First-principles data

## Br2NiTeV (P-3m1, no. 164)
r2SCAN meta-GGA results
energy of formation: -0.85 eV per atom

## Si7Zr4 (P-4m2, no. 115)
r2SCAN meta-GGA results
energy of formation: -0.71 eV per atom

## BeKSb (P6_3/mmc, no. 194)
r2SCAN meta-GGA results
energy of formation: -0.37 eV per atom

## Cu2Be4O5 (C2)
r2SCAN+U results
energy of formation: -2.16 eV per atom

## Mo3N2 (P6_3/mmc, no. 194)
vdW-DF-cx results
energy of formation: -0.53 eV per atom

## BaO4Ru2 (Pmmn, no. 59)
r2SCAN meta-GGA results
energy of formation: -1.52 eV per atom

## Al12RhY4 (Im-3m, no. 229)
r2SCAN meta-GGA results
energy of formation: -0.58 eV per atom

## Sc2SiS (Cmcm)
r2SCAN meta-GGA results
energy of formation: -1.50 eV per atom

## titanium dioxide (Fd-3m, no. 227)
r2SCAN meta-GGA results
energy of formation: -3.19 eV per atom
measured: TiO2 (rutile, P42/mnm): formation enthalpy -942 kJ/mol (298 K)

## calcium peroxide (Immm, no. 71)
r2SCAN meta-GGA results
energy of formation: -2.15 eV per atom
measured: CaO2 (I4/mmm): formation enthalpy -157.5 kcal/mol

## S4Sc5Si (I4/m, no. 87)
r2SCAN meta-GGA results
energy of formation: -1.88 eV per atom

## Gd3O3N (R3m)
r2SCAN meta-GGA results
energy of formation: -3.11 eV per atom